DFT results

## InGaZnO<sub>4</sub> in a low-density amorphous state at 5.24 g/cm³, O atom (of a hydroxyl; neighbours Zn at 2.01 Å (which has 4 O), Zn at 2.06 Å (5 O), In at 2.45 Å (6 O); H at 0.975 Å; 0.98 Å from the defect) at interstitial H (charge -1; as a hydroxyl; nearest metals Ga at 2.4 Å, Zn at 2.5 Å, Zn at 2.5 Å, In at 2.6 Å and In at 3.1 Å)
HSE06 on r2SCAN geometries results
remark: such values missed their lab check; a learned potential made the glass; metals trap two of the electrons, and in HSE06 such forms are almost never as stable as charge +1; includes a lasting rearrangement of the glass
¹⁷O C_Q: -6.06 MHz
quadrupole asymmetry parameter η: 0.01

## Mo(110) (clean surface), reaction MoCl5 → MoCl4* + Cl* at a full inhibitor layer of benzenethiol (bound by PhSH → C6H5* + S* + ½ H2; 2.0 per nm²), A = 1.54 nm², P = 10 Pa
transition-state theory on optB88-vdW//r2SCAN+rVV10 results
remark: not checked against measurements; an upper limit; the inhibitors move aside, over an unknown barrier; with estimated vibrations
lg of the reactive collision probability at the surface at 400 °C: 0.0

## Cu(111) (clean surface), (cyclopentadienyl)tris(dimethylamido)hafnium adsorbed on a full inhibitor layer of 1-hexyne (bound by BuCCH → C6H9* + ½ H2; 6.1 per nm²), less one molecule per cell,, A = 1.48 nm², P = 10 Pa
transition-state theory on optB88-vdW//r2SCAN+rVV10 results
remark: not checked against measurements; with estimated vibrations
log10 of the equilibrium fractional coverage by the intact molecule at 250 °C, ignoring reactions: -7.0

## a single Co adatom on Ru(0001) with Ta in a quarter of its top layer
transition-state theory on r2SCAN+rVV10 results
remark: not checked against measurements; the added element's arrangement is assumed
single-path hopping rate in the most favourable direction at 25 °C: 1400 s⁻¹
single-path hopping rate in the most favourable direction at 100 °C: 110000 s⁻¹
single-path hopping rate in the most favourable direction at 250 °C: 1.5e+07 s⁻¹
single-path hopping rate in the most favourable direction at 400 °C: 2.3e+08 s⁻¹

## the gas-phase reaction SiMe2(NMe2)2 → SiMe2(NMe2) + NMe2
a collision-limit estimate on ωB97M(2)//PBE0-D3(BJ) results
remark: not checked against measurements
maximum possible log10 k∞ at 200 °C, k∞ in s⁻¹: -24.5
maximum possible log10 k∞ at 300 °C, k∞ in s⁻¹: -16.7
maximum possible log10 k∞ at 400 °C, k∞ in s⁻¹: -11.2

## neutral Sb atom interacting with a neutral Re atom in vacuum, lowest state found, E(AB) − E(A) − E(B)
scalar-relativistic r2SCAN results
remark: not checked against measurements
interaction energy at a separation of 0.4 Å: 8341.9 eV
interaction energy at a separation of 0.45 Å: 5771.3 eV
interaction energy at a separation of 0.5 Å: 4124.8 eV
interaction energy at a separation of 0.6 Å: 2259.8 eV
interaction energy at a separation of 0.7 Å: 1293.8 eV
interaction energy at a separation of 0.8 Å: 762.5 eV

## amorphous Al2O3 with 7.2 OH per nm², C atom (bonded to 2 H, and to O and Al of the surface) of intact adsorbed CH2, coverage 0.90 per nm²
HSE06 ΔSCF on r2SCAN+rVV10 geometries results
remark: not checked against measurements; one small patch, and a learned potential made the glass; the surface is metastable, as it has a lower form; at best metastable, as a reacted form is lower; a bond of the surface opens
C 1s binding energy shift relative to C bonded to 4 H in gas-phase CH<sub>4</sub>: -0.38 eV

## amorphous SiO2 with 4.1 OH per nm², band of the Si-O stretch of OH bonded to Si (mixed with the motion of the slab's own bonds; the lower in wavenumber of 2 such; one mode per cell) at the reacting site before the step O-H* + SiPh(OMe)3 → O-SiPh(OMe)2* + MeOH, 1.5 nm² cell
r2SCAN+rVV10 results
remark: one small patch, and a learned potential made the glass
mean bond distance of the stretching bonds: 1.633 Å
bond-projected interatomic force constant in Cartesian coordinates: 25.9 eV/Å²